Computed values

compound  system  method  result
isolated neutral Ba–Hg atom pair  most stable electronic state found  scalar-relativistic r²SCAN  energy of the next electron configuration found above the lowest (2.2 Å apart) 0.19 eV; energy of the next electron configuration found above the lowest (2.4 Å apart) 0.04 eV; energy of the next electron configuration found above the lowest (2.6 Å apart) 0.25 eV; energy of the next electron configuration found above the lowest (2.8 Å apart) 0.43 eV; energy of the next electron configuration found above the lowest (3 Å apart) 0.16 eV; energy of the next electron configuration found above the lowest (3.25 Å apart) 0.03 eV
isolated neutral P–Ti atom pair  most stable electronic state found  scalar-relativistic r²SCAN  energy of the next electron configuration found above the lowest (1.2 Å apart) 0.04 eV; energy of the next electron configuration found above the lowest (1.4 Å apart) 0.37 eV; energy of the next electron configuration found above the lowest (1.5 Å apart) 0.03 eV; energy of the next electron configuration found above the lowest (1.6 Å apart) 0.38 eV; energy of the next electron configuration found above the lowest (1.8 Å apart) 0.33 eV; energy of the next electron configuration found above the lowest (2 Å apart) 0.16 eV
isolated neutral K–Xe atom pair  most stable electronic state found  scalar-relativistic r²SCAN  energy of the next electron configuration found above the lowest (1.4 Å apart) 0.17 eV; energy of the next electron configuration found above the lowest (1.5 Å apart) 0.69 eV
isolated neutral Y–Hg atom pair  most stable electronic state found  scalar-relativistic r²SCAN  energy of the next electron configuration found above the lowest (1 Å apart) 0.19 eV; energy of the next electron configuration found above the lowest (1.1 Å apart) 0.06 eV; energy of the next electron configuration found above the lowest (1.2 Å apart) 0.07 eV; energy of the next electron configuration found above the lowest (1.3 Å apart) 0.10 eV; energy of the next electron configuration found above the lowest (1.4 Å apart) 0.19 eV; energy of the next electron configuration found above the lowest (1.5 Å apart) 0.31 eV
isolated neutral H–Mg atom pair  most stable electronic state found  scalar-relativistic r²SCAN  energy of the next electron configuration found above the lowest (0.6 Å apart) 0.93 eV
isolated neutral O–Co atom pair  most stable electronic state found  scalar-relativistic r²SCAN  energy of the next electron configuration found above the lowest (0.2 Å apart) 0.35 eV; energy of the next electron configuration found above the lowest (0.45 Å apart) 0.77 eV; energy of the next electron configuration found above the lowest (0.5 Å apart) 0.92 eV; energy of the next electron configuration found above the lowest (0.8 Å apart) 1 eV; energy of the next electron configuration found above the lowest (0.9 Å apart) 0.87 eV; energy of the next electron configuration found above the lowest (1 Å apart) 0.80 eV
isolated neutral W–Os atom pair  most stable electronic state found  scalar-relativistic r²SCAN  energy of the next electron configuration found above the lowest (1.1 Å apart) 0.26 eV; energy of the next electron configuration found above the lowest (1.2 Å apart) 0.13 eV; energy of the next electron configuration found above the lowest (1.3 Å apart) 0.10 eV; energy of the next electron configuration found above the lowest (1.4 Å apart) 0.31 eV; energy of the next electron configuration found above the lowest (1.5 Å apart) 0.32 eV; energy of the next electron configuration found above the lowest (1.6 Å apart) 0.33 eV
isolated neutral O–Ta atom pair  most stable electronic state found  scalar-relativistic r²SCAN  energy of the next electron configuration found above the lowest (1.1 Å apart) 0.03 eV; energy of the next electron configuration found above the lowest (1.2 Å apart) 0.13 eV; energy of the next electron configuration found above the lowest (1.3 Å apart) 0.09 eV; energy of the next electron configuration found above the lowest (1.4 Å apart) 0.09 eV; energy of the next electron configuration found above the lowest (1.5 Å apart) 0.10 eV
isolated neutral B–Mo atom pair  most stable electronic state found  scalar-relativistic r²SCAN  energy of the next electron configuration found above the lowest (0.3 Å apart) 0.31 eV; energy of the next electron configuration found above the lowest (0.6 Å apart) 0.95 eV; energy of the next electron configuration found above the lowest (0.7 Å apart) 0.64 eV; energy of the next electron configuration found above the lowest (0.8 Å apart) 0.38 eV; energy of the next electron configuration found above the lowest (0.9 Å apart) 0.14 eV; energy of the next electron configuration found above the lowest (1.2 Å apart) 0.24 eV
isolated neutral H–Co atom pair  most stable electronic state found  scalar-relativistic r²SCAN  energy of the next electron configuration found above the lowest (0.05 Å apart) 0.37 eV; energy of the next electron configuration found above the lowest (0.07 Å apart) 0.19 eV; energy of the next electron configuration found above the lowest (0.3 Å apart) 0.13 eV; energy of the next electron configuration found above the lowest (0.35 Å apart) 0.03 eV; energy of the next electron configuration found above the lowest (0.4 Å apart) 0.06 eV; energy of the next electron configuration found above the lowest (0.45 Å apart) 0.15 eV
isolated neutral Ti–Sn atom pair  most stable electronic state found  scalar-relativistic r²SCAN  energy of the next electron configuration found above the lowest (2 Å apart) 0.03 eV; energy of the next electron configuration found above the lowest (2.2 Å apart) 0.20 eV; energy of the next electron configuration found above the lowest (2.4 Å apart) 0.16 eV
isolated neutral C–Ni atom pair  most stable electronic state found  scalar-relativistic r²SCAN  energy of the next electron configuration found above the lowest (1.1 Å apart) 0.09 eV; energy of the next electron configuration found above the lowest (1.2 Å apart) 0.04 eV; energy of the next electron configuration found above the lowest (1.3 Å apart) 0.15 eV; energy of the next electron configuration found above the lowest (1.4 Å apart) 0.23 eV